First-principles data

[r2SCAN] FeRh9Zn2 (P4/mmm, #123): average Bader charge of Fe = 0.80 e, average Bader charge of Rh = -0.21 e, average Bader charge of Zn = 0.54 e
[r2SCAN] Sc8RhAu2 (C2/m): average Bader charge of Sc = 1.31 e, average Bader charge of Rh = -3.83 e, average Bader charge of Au = -3.32 e
[r2SCAN+rVV10] NbS3-I (P-1, #2): average Bader charge of Nb = 1.75 e, average Bader charge of S = -0.58 e
[r2SCAN+rVV10] Cs5N2I4 (P2/m): average Bader charge of Cs = 0.80 e, average Bader charge of N = -0.39 e, average Bader charge of I = -0.81 e